{"compound": "clean monoclinic HfO₂(001)", "system": "ordered monolayer of the alcohol C4H10O (R-OH → RO* + H*, R = butyl, H* on a surface anion)", "method": "rev-vdW-DF2", "remark": "this kind of calculation missed its lab check", "optimal packing density in terms of energy per molecule, comparing 2.53 and 3.79 [molecules/nm²]": 2.53}
{"compound": "diamond cubic silicon", "space_group": "No. 227", "system": "substitutional Na", "method": "r²SCAN with HSE06 band edges", "most positive stable charge state [e]": 1, "lowest stable charge state q [e]": -1}
{"compound": "ZrO₂ (Pca2₁) doped with Ce at 6.25% of the cation sublattice", "system": "ε = -3% (biaxial), (001) film, Zr₃₀Ce₂O₆₄ SQS supercell, uniform P reversal, oxygen moving across the cation planes via a Pbcm structure", "method": "HSE06 on r²SCAN+rVV10 geometries", "theoretical E_gap (at the transition state) [eV]": 4.00}
{"compound": "peroxide defect formed by hole self-trapping (charge state +2) in amorphous In-Ga-Zn-O (In:Ga:Zn = 1:2:1)", "system": "on atoms within a few Å of an O site at the VBM, initially bonded to Ga (1.78 Å), Zn (1.96 Å) and In (2.02 Å)", "method": "HSE06", "remark": "a learned potential made the glass; not checked against measurements, and a related check on crystals missed; a single hole may be bound too weakly; one site in one model; includes a lasting rearrangement of the glass", "effective correlation energy U [eV]": -0.68}
{"compound": "non-crystalline In–Ga–Zn oxide with [In]:[Ga]:[Zn] = 2:3:1", "system": "O atom (of a hydroxyl; neighbours In at 2.14 Å (which has 5 O), In at 2.31 Å (6 O), In at 2.38 Å (6 O); H at 0.977 Å; 0.98 Å from the defect) at an O vacancy holding two H (charge +2; as one H on metal and a hydroxyl; the missing O was bonded to 2 In, 1 Ga and 1 Zn; nearest metals Ga at 1.8 Å, In at 2.2 Å, Zn at 2.5 Å, In at 2.5 Å and In at 3.6 Å)", "method": "HSE06 ΔSCF on r²SCAN geometries", "remark": "a learned potential made the glass; without the cell's charged background, about 0.2 eV higher per unit of positive charge", "O 1s XPS binding energy shift vs. the mean over O atoms in the defect-free film [eV]": 1.51}
{"compound": "atomic Br adsorbed on Si-terminated C49-TiSi2(021) (axes a < c < b)", "method": "r²SCAN+rVV10//rev-vdW-DF2", "remark": "the same calculation in rev-vdW-DF2 missed its lab check", "adsorption energy ΔE_ads (exothermic negative) [eV]": -3.40, "formation energy w.r.t. HBr(g) + H₂(g) [eV]": -1.71}
{"compound": "amorphous ternary oxide containing indium and zinc in a mole ratio of 1 to 1", "system": "In atom (bonded to 5 O at 2.10 to 2.21 Å), quenched sample no. 3, free of defects", "method": "r²SCAN with semicore states", "remark": "such values missed their lab check, which had only other elements; a learned potential made the glass", "nuclear quadrupole interaction constant C_Q(¹¹⁵In) [MHz]": -105}
{"compound": "am-InGaZnO₄", "system": "O atom (bonded to 2 Ga and 1 Zn; 2.82 Å from the defect) (the higher in coupling of 2 such) at an O vacancy holding one H (charge -1; as H on metal; the missing O was bonded to 2 Ga and 1 Zn; nearest metals Ga at 1.6 Å, Zn at 1.6 Å, Ga at 1.9 Å, Zn at 3.6 Å and Ga at 3.8 Å)", "method": "LAK on r²SCAN geometries", "remark": "such values missed their lab check; a learned potential made the glass; metals trap two of the electrons, and in HSE06 such forms are almost never as stable as charge +1; includes a lasting rearrangement of the glass", "¹⁷O QCC (C_Q) [MHz]": 4.68}
{"compound": "the gas-phase dissociative electron attachment e⁻ + ZnEt(NEt2) → ZnEt⁻ + NEt2", "method": "ωB97M-V//ωB97X-D3(BJ)", "remark": "not checked against measurements", "minimum energy thermochemically required for the reaction at 0 K [eV]": 2.23}
{"compound": "Pca2₁ HfO₂ with 12.5% Nb on cation sites and 6.25% N on anion sites", "system": "zero external stress, random alloy modelled by one Hf₂₈Nb₄O₆₀N₄ SQS", "method": "LDA", "mean static k value at fixed strain": 23.3, "static dielectric constant along the long a axis at fixed strain": 21.1, "ε22(0), electronic plus ionic, at fixed strain": 25.6, "εcc(0) at fixed strain, c being the polar axis": 23.2}
{"compound": "bare TiN(100)", "system": "surface Ti atom (bonded to 5 N, and to O of the adsorbate; 0.1 Å below the adsorbate-free surface's top heavy atom; one of 4 alike) beside intact adsorbed W(CO)6, coverage 0.86 per nm²", "method": "r²SCAN ΔSCF on r²SCAN+rVV10 geometries", "remark": "its lab check passed, but had no case like this", "Ti 2p3/2 BE shift from the substrate signal [eV]": 0.22, "Ti 2p3/2 CLS in the initial-state approximation, relative to the substrate peak [eV]": 0.31, "relaxation contribution to the Ti 2p3/2 chemical shift with respect to the substrate peak [eV]": -0.09}
{"compound": "dried amorphous SiO₂ with 1.4 × 10¹⁴ free OH/cm² and strained, exposed surface Si", "system": "reaction [C6H5N]H* + MoO2Cl2 → [C6H5N]MoO2Cl* + HCl at a full inhibitor layer of aniline (bound by aniline → C6H6N* + H*; 1.4 per nm²), 10 Pa gas pressure, 1.45 nm² cell", "method": "transition-state theory on HSE06-D3(BJ)//r²SCAN+rVV10", "remark": "not checked against measurements; one patch of a glass that a learned potential made; the slab has a lower form; with estimated vibrations", "Arrhenius activation energy of the reaction from the adsorbed state at 400 °C [eV]": 1.26, "base-10 logarithm of the unimolecular rate constant from the adsorbed state in s⁻¹ at 400 °C": 3.8, "log10 of the reverse rate constant in s⁻¹ at 400 °C": 8.8, "log10 of the probability of reaction per gas-surface collision at 400 °C": -9.0}
{"compound": "shorted FeCAP made of (001)-oriented Pca21 Hf₀.₅Zr₀.₅O₂ and W(110) electrodes", "system": "8 cation planes thick, ordered alloy, bcc W strained to fit the film, abrupt single-domain model, polarization counted from cubic fluorite, with 1/2 O removed and 1/2 N added for each outermost cation at its top interface, polarized away from the top interface", "method": "r²SCAN+rVV10", "remark": "not checked against measurements", "n-type Schottky barrier shift at the top interface with respect to the stoichiometric case [eV]": 0.03}
{"compound": "non-crystalline In–Ga–Zn oxide with [In]:[Ga]:[Zn] = 1:4:1", "system": "12 O atoms (those within 4 Å of the defect) at an O vacancy (charge +2; the missing O was bonded to 1 In and 2 Ga; nearest metals Ga at 2.1 Å, Ga at 2.3 Å, Ga at 2.5 Å, In at 2.9 Å and Ga at 2.9 Å)", "method": "r2SCAN", "remark": "not checked against measurements; a learned potential made the glass; without the cell's charged background, about 0.2 eV higher per unit of positive charge", "average initial-state O 1s core-level binding energy shift relative to the same atoms in the defect-free structure [eV]": 0.27}
{"compound": "copper dialuminide", "space_group": "No. 140", "system": "O diffusing interstitially, along the [001] axis of maximum diffusivity", "method": "r²SCAN + harmonic transition-state theory", "remark": "not checked against measurements", "log₁₀[D(100 °C)/(m² s⁻¹)]": -24.6, "log₁₀[D(400 °C)/(m² s⁻¹)]": -16.3, "log₁₀[D(800 °C)/(m² s⁻¹)]": -12.5, "Arrhenius activation energy Ea of diffusion at 400 °C [eV]": 1.38, "base-10 logarithm of the Arrhenius prefactor for diffusion in m²/s at 400 °C": -6.0}
{"compound": "β-Si3N4(0001) with 6.0 NH2 and 6.0 NH per nm²", "system": "reaction N-SiH2Cl* + N2H4 → N-SiH2(NHNH2)* + HCl (co-reactant's ligand exchange; following N-H* + SiH2Cl2 → N-SiH2Cl* + HCl; the grafted Si is bonded to one NH of the surface), 1.50 nm² cell", "method": "transition-state theory on rev-vdW-DF2//r²SCAN+rVV10", "remark": "r2SCAN+rVV10 missed its lab check on barriers; the products lie above the transition state", "log rate (base 10, s⁻¹ per free site) with the gas at 1 Torr as the initial state, at 100 °C": -1.9, "log rate (base 10, s⁻¹ per free site) with the gas at 1 Torr as the initial state, at 200 °C": -1.4, "log rate (base 10, s⁻¹ per free site) with the gas at 1 Torr as the initial state, at 300 °C": -1.1, "log rate (base 10, s⁻¹ per free site) with the gas at 1 Torr as the initial state, at 400 °C": -0.8, "log10 k_ads→TS (k in s⁻¹) at 100 °C": 4.9, "log10 k_ads→TS (k in s⁻¹) at 200 °C": 6.2}
{"compound": "orthorhombic Pca21 HfO₂ in which Al atoms clustered next to one another take 12.5% of the metal sites and 3.12% of the O atoms are removed to balance the charge", "system": "lowest unconstrained ferroelectric switching pathway identified for 32 f.u., Hf₂₈Al₄O₆₂ supercell, zero external stress", "method": "PBEsol", "remark": "not checked against measurements", "ferroelectric switching energy barrier [meV per formula unit]": 46.5}
{"compound": "the reaction cyclo[C(CH2CH3)CH2CH2CH2CH2]* → cyclo[C(CH2CH3)CH2CH2CH2CH]* + H* on Si-terminated IrSi(011) (axes b < a < c)", "method": "rev-vdW-DF2", "remark": "not checked against measurements", "energy of reaction with all species adsorbed separately [eV]": 0.32}
{"compound": "indium phosphide", "space_group": "No. 216", "system": "Tl_In at the (111) intrinsic stacking fault, charge state 0", "method": "PBEsol on rescaled r²SCAN geometries (VASP)", "remark": "not checked against measurements", "E_seg at the site nearest the fault plane, negative for binding [eV]": 0.010, "E_seg at the most stable site near the fault, negative for binding [eV]": 0.001}
{"compound": "hydroxylated monoclinic ZrO₂ (1̄11) surface with a bridging OH density of 4.5 nm⁻²", "system": "HfI4 adsorbed, supercell area of 1.33 nm²", "method": "r²SCAN+rVV10", "remark": "not checked against measurements; includes a rearrangement of the surface", "energy of molecular adsorption, with negative values meaning bound [eV]": -3.29}
{"compound": "gas-phase reaction Co(CH2CHCH2)(CO)3 → Co(CO)3 + CH2CHCH2", "method": "ωB97M(2)//PBE0-D3(BJ)", "remark": "not checked against measurements; far from the other functionals", "reaction enthalpy at 298 K [kJ/mol]": 382.3}
{"compound": "unsupported (001) nanosheet comprising 6 cationic layers of t-Hf₀.₅Zr₀.₅O₂ (P42/nmc)", "system": "indexed using lattice parameters 3.6, 3.6 and 5.2 Å, alternating planes of hafnium and zirconium, uptake of 2 HF per 26 Å² cell on each face", "method": "HSE06 on r²SCAN+rVV10 geometries", "remark": "not checked against measurements", "ΔE_bulk of the parent phase relative to the m-phase (P21/c) [meV per cation]": 124.3}
{"compound": "non-crystalline In–Ga–Zn oxide with [In]:[Ga]:[Zn] = 3:1:1", "system": "Ga atom (with a share of the trapped electrons; neighbours O at 1.85, 1.87 and 1.98 Å; nearest metal In at 2.67 Å; 4.91 Å from the defect) at an O vacancy holding one H (charge -1; as H on metal; the missing O was bonded to 3 In and 1 Ga; nearest metals Ga at 1.7 Å, In at 2.4 Å, In at 2.6 Å, In at 2.9 Å and In at 3.4 Å)", "method": "HSE06 ΔSCF on r²SCAN geometries", "remark": "not checked against measurements; a learned potential made the glass; it may ionize in a larger cell; metals trap two of the electrons, and in HSE06 such forms are almost never as stable as charge +1; includes a lasting rearrangement of the glass; without the cell's charged background, about 0.2 eV higher per unit of positive charge", "Ga 2p XPS binding energy shift vs. the mean over Ga atoms in the defect-free film [eV]": -0.90}
{"compound": "c-Ge (Fd-3m) at a substitutional Si doping level of 2.0×10²⁰ cm⁻³ (atomic fraction 0.463%)", "system": "neutral dopants arranged periodically, fixed undoped r2SCAN cell, without spin-orbit interaction, Ec evaluated at L", "method": "r2SCAN", "remark": "not checked against measurements", "rms electron–impurity matrix element times supercell volume at momentum transfer 1.11 Å⁻¹, 0.03 eV from the band edge [eV Å³]": 19}
{"compound": "pristine AlN(101̄0) after adsorption of 6.5 HCl/nm²", "system": "cell area 0.93 nm²", "method": "RPBE//r²SCAN+rVV10", "shift of the vacuum level from the unmodified surface, relative to the potential deep in the slab [eV]": 2.19}
{"compound": "copper", "space_group": "No. 225", "system": "solute element Mo at the (111)-oriented free surface, surface: unreconstructed (557), step type: A, terrace width: 12.4 Å, step length per Mo: 7.6 Å, substitution site: mid-terrace Cu (top layer)", "method": "PBEsol", "Mo magnetic moment [μ_B]": 0.0}
{"compound": "chain-C6 adsorbed on Mo(321)", "system": "chain-C6: a chain of bare carbon atoms", "method": "RPBE//rev-vdW-DF2", "remark": "the same calculation in rev-vdW-DF2 missed its lab check", "formation energy w.r.t. CH₄(g) + H₂(g) [eV]": 8.71}
{"compound": "amorphous In-Ga-Zn oxide (In:Ga:Zn = 2:1:1)", "system": "In atom (neighbours O at 2.06, 2.09, 2.11 and 2.32 Å; nearest metal Ga at 3.13 Å; 1.92 Å from the defect) with the most spin in its sphere at an O vacancy (charge +1; the missing O was bonded to 4 In; nearest metals In at 1.9 Å, In at 2.3 Å, In at 2.5 Å, In at 2.7 Å and In at 3.6 Å)", "method": "LAK on r²SCAN geometries", "remark": "not checked against measurements; a learned potential made the glass; the isotropic part lacks core polarization; this form is never the stable one in HSE06", "Fermi contact term for ¹¹⁵In [MHz]": 2352, "principal value of A(¹¹⁵In) with the smallest magnitude [MHz]": 2267, "¹¹⁵In hyperfine interaction along the principal axis of second-strongest coupling [MHz]": 2270, "strongest principal hyperfine coupling to the indium-115 nucleus [MHz]": 2519}
{"compound": "Ru at the Σ11 (113) symmetric tilt boundary about [11̄0] in fcc Rh", "system": "replacing Rh, 8.35 solute atoms per nm²", "method": "r²SCAN + Landauer transport", "remark": "this method missed its lab check on pure metals' clean boundaries; the solute hardly binds there; the solute's site lies off the boundary plane; may not be converged", "RA_doped − RA_clean [fΩ m²]": 0.088, "area-specific resistance [fΩ m²]": 0.282, "mean electron reflectivity [%]": 39.9, "ballistic Landauer conductance per unit area [×10¹⁵ S/m²]": 1.417}
{"compound": "gas-phase reaction RuO4 + Si(OH)(NH2)3 → RuO3(OSi(NH2)3)(OH)", "system": "second reactant: a molecular model of a silanol on nitride; surface modeled: silicon nitride", "method": "transition-state theory with Eckart tunneling on PBE0-D3(BJ)//ωB97X-D3(BJ)", "remark": "not checked against measurements", "log₁₀ of the rate coefficient in cm³ molecule⁻¹ s⁻¹ at 100 °C in the high-pressure limit": -30.0, "log₁₀ of the rate coefficient in cm³ molecule⁻¹ s⁻¹ at 200 °C in the high-pressure limit": -26.9, "log₁₀ of the rate coefficient in cm³ molecule⁻¹ s⁻¹ at 300 °C in the high-pressure limit": -24.8, "log₁₀ of the rate coefficient in cm³ molecule⁻¹ s⁻¹ at 400 °C in the high-pressure limit": -23.3}
{"compound": "formation of the BBr₂⁺/I⁻ ion pair in electron collisions with free BBr₂I molecules", "method": "B2GP-PLYP-D3(BJ)//ωB97X-D3(BJ)", "remark": "not checked against measurements", "minimum energy thermochemically required for the reaction at 0 K [eV]": 7.53}
{"compound": "a-Al₂O₃ (7.2 OH/nm²)", "system": "reaction O-[C3H9Si]* + Mo(NMe2)4 → O-Mo(NMe2)3* + [C3H9Si]NMe2 (Mo(NMe2)4 = tetrakis(dimethylamido)molybdenum) at a full inhibitor layer of (dimethylamino)trimethylsilane (bound by SiMe3(NMe2) + H* → SiC3H9* + C2H7N; 2.7 per nm²), less one molecule per cell,, supercell area of 1.11 nm²", "method": "r²SCAN+rVV10", "remark": "not checked against measurements; one patch of a glass that a learned potential made; the slab has a lower form", "reaction energy to the adsorbed products, relative to the separated reactants [eV]": -0.10}